Calculated properties

- PbV$_{2}$O$_{6}$ [C2/m], +0.5% biaxial strain in the (001) plane: rev-vdW-DF2 maximum first-shell bond length around vanadium 1.694 Å, ε$_{zz}$ (z normal to the (001) plane) -0.169 %
- RuVO$_{4}$ [Cmmm], +1.5% biaxial strain in the (001) plane: PBEsol maximum first-shell bond length around vanadium 1.911 Å, ε$_{zz}$ (z normal to the (001) plane) -1.339 %
- TaVO5 [P21/m], at 4.5 GPa: r2SCAN maximum first-shell bond length around vanadium 1.982 Å, relative change in volume ΔV/V$_{0}$ -2.520 %
- HfV$_{2}$MoN$_{4}$ [P2/m], -2.4% biaxial strain in the (001) plane: PBE maximum first-shell bond length around vanadium 2.179 Å, ε$_{zz}$ (z normal to the (001) plane) 1.149 %
- TiV2NbO8 [C2/m], -0.5% biaxial strain in the (010) plane: PBE maximum first-shell bond length around vanadium 1.996 Å, ε$_{zz}$ (z normal to the (010) plane) 0.328 %
- WTiV$_{2}$Si$_{4}$ [Pmm2], -0.75% biaxial strain in the (100) plane: PBEsol maximum first-shell bond length around vanadium 3.052 Å, ε$_{zz}$ (z normal to the (100) plane) 0.976 %
- Ti$_{2}$VMoN$_{4}$ [Cm], +2.4% biaxial strain in the (010) plane: PBE maximum first-shell bond length around vanadium 2.320 Å, ε$_{zz}$ (z normal to the (010) plane) -1.492 %
- HfTiV$_{2}$O$_{8}$ [Cmm2], -2.4% uniaxial strain along [100]: PBE maximum first-shell bond length around vanadium 2.184 Å, mean strain normal to the load axis 0.853 %
- Sr2InVS6 [Pmm2], at a pressure of 2 GPa: PBEsol maximum first-shell bond length around vanadium 2.387 Å, relative change in volume ΔV/V$_{0}$ -3.889 %
- Hf$_{2}$VPtSi$_{4}$ [Pm], +1% uniaxial strain along [100]: r2SCAN maximum first-shell bond length around vanadium 3.140 Å, mean strain normal to the load axis -0.343 %
- VPtTe$_{4}$ [P2/m], +2% biaxial strain in the (001) plane: PBE+D3(BJ) maximum first-shell bond length around vanadium 2.724 Å, ε$_{zz}$ (z normal to the (001) plane) -2.195 %
- Ti$_{2}$NbVO$_{8}$ [C2/m], at 6 GPa: PBE maximum first-shell bond length around vanadium 1.988 Å, relative change in volume ΔV/V$_{0}$ -2.680 %